{"compound": "Ge-doped tetragonal Hf₀.₅Zr₀.₅O₂ (P42/nmc) with 6.25% of the cation sites substituted", "system": "εxx = εyy = -3% referred to the polar phase's (001) plane, this phase's own lowest-energy orientation, one SQS realization, Hf₁₅Zr₁₅Ge₂O₆₄", "method": "r²SCAN+rVV10", "remark": "the tetragonal cell is distorted, and is tetragonal only on average", "cell volume normalised by the number of cation sites [Å³]": 32.85, "mean biaxial stress (tension positive) [GPa]": -8.3}
{"compound": "gaseous VOF3⁺", "system": "doublet, cation of: trifluorooxovanadium", "method": "ωB97X-D3(BJ)", "energy of zero-point vibrations [eV]": 0.281, "lowest harmonic wavenumber ν̃_min [1/cm]": 36, "maximum harmonic wavenumber ν̃_max [1/cm]": 948}
{"compound": "GaN (wurtzite), Ca content 8.33% and Zr content 8.33% of cation sites", "system": "(0001)-oriented film at +2% biaxial strain, single Ga₄₀Ca₄Zr₄N₄₈ special quasirandom structure, monodomain", "method": "r²SCAN+rVV10", "remark": "not checked against measurements", "elastic stiffness constant C11 [GPa]": 272, "elastic stiffness constant C12 [GPa]": 112, "elastic stiffness constant C13 [GPa]": 100, "elastic stiffness constant C33 [GPa]": 263, "elastic stiffness constant C44 [GPa]": 84}
{"compound": "orthorhombic HfO₂", "space_group": "Pca2₁, No. 29", "system": "N replacing O (N_{O}), Wyckoff position 4a, coordinated by 3 Hf and 1 O at 2.21 Å on average, most favourable growth limit, μ_N − μ_N(element) = -1.03 eV and μ_O − μ_O(element) = -4.07 eV", "method": "r²SCAN with HSE06 band edges", "remark": "not checked against measurements", "formation energy in the +4 charge state with the Fermi level at the valence band maximum [eV]": -2.99, "formation energy in the +3 charge state with the Fermi level at the valence band maximum [eV]": -2.20, "formation energy in the +2 charge state with the Fermi level at the valence band maximum [eV]": -0.91, "formation energy in the +1 charge state with the Fermi level at the valence band maximum [eV]": 0.71, "formation energy in the 0 charge state with the Fermi level at the valence band maximum [eV]": 2.25, "formation energy in the -1 charge state with the Fermi level at the valence band maximum [eV]": 4.57}
{"compound": "amorphous InGaZnO_x (In/Ga/Zn molar ratio 1/2/1)", "system": "Ga atom (bonded to 5 O; 3.10 Å from the defect) at an O vacancy (charge 0; the missing O was bonded to 2 Ga and 1 Zn; nearest metals Zn at 1.6 Å, Ga at 1.6 Å, Ga at 1.6 Å, Ga at 3.1 Å and Ga at 3.3 Å)", "method": "r2SCAN", "remark": "such values missed their lab check; a learned potential made the glass", "⁷¹Ga quadrupole coupling C_Q (eQV_zz/h) [MHz]": -11.1, "η (EFG)": 0.20}
{"compound": "amorphous In-Ga-Zn oxide (In:Ga:Zn = 1:3:6)", "system": "Ga atom (with a share of the trapped electrons; neighbours O at 1.86, 1.93 and 1.95 Å; nearest metal Ga at 2.50 Å; 1.68 Å from the defect) at an O vacancy (charge 0; the missing O was bonded to 2 Ga and 1 Zn; nearest metals Ga at 1.3 Å, Ga at 1.7 Å, Zn at 2.3 Å, Ga at 3.1 Å and Zn at 3.1 Å)", "method": "HSE06 ΔSCF on r²SCAN geometries", "remark": "not checked against measurements; a learned potential made the glass", "Ga 2p BE shift vs. mean Ga BE of the defect-free film [eV]": -0.37}
{"compound": "amorphous SiO2 with 4.1 OH per nm²", "system": "tris(acetylacetonato)iridium adsorbed on a full inhibitor layer of (dimethylamino)trimethylsilane (bound by SiMe3(NMe2) + H* → SiC3H9* + C2H7N; 2.8 per nm²), 1.45 nm² cell, gas at 10 Pa", "method": "transition-state theory on optB88-vdW//r²SCAN+rVV10", "remark": "not checked against measurements; crowded by its periodic images; one patch of a glass that a learned potential made; the slab has a lower form; with estimated vibrations", "log10(equilibrium coverage) of the molecularly adsorbed species at 250 °C, as a fraction of sites and with reactions neglected": -4.0}
{"compound": "4H-CSi", "space_group": "P6₃mc, No. 186", "system": "Mo at an interstitial site (Moᵢ), total magnetic moment 2 μB for q = +2 and 1 μB for q = +1", "method": "r2SCAN", "remark": "the spin is unsure; from an extrapolated curve; such barriers missed their lab check, and real ones can be far lower", "classical hole-capture energy barrier from the crossing of the configuration-coordinate curves, initial charge +1 [eV]": 0.06}